Calculated properties

PBE0-D3(BJ) gives gaseous MoO2Br2 a μ of 1.44 D, an E_HOMO of -9.21 eV, a theoretical HOMO–LUMO separation of 5.38 eV, a ZPE of 22.5 kJ/mol and a standard molar entropy at 298 K of 359 J/(mol K). rev-vdW-DF2 predicts that an ordered monolayer of the carboxylic acid C9H18O2 (R-COOH → RCOO* + ½ H2, R = octyl) on pristine Ag(111) (5.56 molecules/nm², 2 per cell) (remark: this kind of calculation missed its lab check; such tilts were far too large) has a mean chain tilt from the substrate normal of 25.5 deg. RPBE//rev-vdW-DF2 gives the decomposition of adsorbed SiI to I and Si adatoms over nickel/silicon-terminated NiSi(111) an activation barrier relative to the adsorbed reactant of 0.41 eV. optB88-vdW//r²SCAN+rVV10 gives the reaction WF6 → WF5* + F* (opening one of the surface's Si-N bonds) on amorphous Si3N4 with 4.3×10¹⁴ cm⁻² NH2 and 4.3×10¹⁴ cm⁻² NH (in-plane cell area 1.16 nm²) (remark: not checked against measurements; its edge-sharing tetrahedra may be unusually reactive; one patch of a glass that a learned potential made; the slab has a lower form) an E(adsorbed products) − E(separated reactants) of -1.66 eV. r²SCAN+rVV10 gives trimethylaluminium adsorbed on a full inhibitor layer of (dimethylamino)trimethylsilane (bound by SiMe3(NMe2) + H* → SiC3H9* + C2H7N; 2.8 per nm²), less one molecule per cell, on amorphous SiO2 film surface with an areal OH density of 4.1/nm² (in-plane cell area 1.45 nm²) (remark: not checked against measurements; one patch of a glass that a learned potential made; the slab has a lower form) an energy of molecular adsorption, with negative values meaning bound of -0.96 eV. rev-vdW-DF2 predicts that the loss of one H atom from adsorbed COH to the Ru(10-11) surface, leaving CO* and H* (remark: not checked against measurements) has a ΔrE for separately adsorbed species of -0.59 eV. DFT-r2SCAN predicts that the Σ9 (221)[1-10] symmetric tilt grain boundary in diamond-cubic Ge (remark: from thin grains and few k-points, so it can be tenths of an eV off) has an EHO − E_VBM(bulk) of -0.09 eV and a lowest unoccupied state relative to the bulk CB minimum of 0.26 eV. r²SCAN on HSE06 geometries predicts that the (V_Al + H_i) complex in AlN (charge +1, spin 3/2, about Cs symmetry, nucleus: Al with 4 N at 1.87 to 1.89 Å, 1.89 Å from the atom with the most spin) (remark: a state with opposed spins is lower; the ground state is unsure) has a ²⁷Al quadrupolar coupling constant of 4.04 MHz and a Voronoi atomic spin population ρ of -0.003 electrons. DFT-HSE06 predicts that the (W_In + V_Zn) complex in monoclinic ZnGaInO4 in P2/m (Ga and Zn ordered in rows, charge +2, spin 1/2, on the In site with 6 O at a mean 2.19 Å, about C1 symmetry, nucleus: In with 6 O at 2.13 to 2.29 Å, 3.27 Å from the atom with the most spin) (remark: not fully relaxed; the isotropic part lacks core polarization) has an indium-115 isotropic HFC constant of -12.1 MHz and an anisotropic ¹¹⁵In hyperfine interaction constant b (A∥ = a + 2b) of -0.17 MHz. optB88-vdW//rev-vdW-DF2 gives the reaction Ti(CH3NCH2)* → Ti* + CH3NCH2* on Si-terminated C49-TiSi2(021) (axes a < c < b) (remark: the same calculation in rev-vdW-DF2 missed its lab check; the surface itself rearranges) an activation barrier relative to the adsorbed reactant of 1.19 eV. r²SCAN on r²SCAN+rVV10 geometries predicts that reacted HCHO (turned into CH3O (with H from the slab, on Si)) on Si(100)-(2×1), with one H on each dimer atom (coverage 0.85 per nm²) (remark: other products may be lower) has an adsorbate-induced VL shift vs. the surface before adsorption of -0.03 eV. optB88-vdW//rev-vdW-DF2 gives dissociation of adsorbed H2 into 2 adsorbed H atoms on Mo(110) at an O precoverage of 10.7 nm⁻² (slab cell with a surface area of 1.12 nm²) (remark: the same calculation in rev-vdW-DF2 missed its lab check on clean surfaces' barriers; the layer rearranges into a lower form than its reference; the layer has a lower arrangement that the search missed) an Ea of the reverse step, with the products adsorbed apart as the reference of 0.86 eV.